Calculated properties

AlH3–N(CH3)3 bond cleavage in adsorbed AlH3(N(CH3)3) on Ru(0001) precovered by 11.8 F/nm², giving AlH3* + N(CH3)3*, 1.02 nm² of surface per periodic cell / r²SCAN+rVV10//rev-vdW-DF2 (remark: the same calculation in rev-vdW-DF2 missed its lab check on clean surfaces' barriers; any barrier to entering the layer is left out; only an estimate, as no saddle converged) / energy of the transition state relative to the gas-phase reactant -1.32 eV